DFT results

1. Ti₇CoSi₈ [Pm]: MACE-MPA-0 (machine-learned potential) volume 14.3 Å³ per atom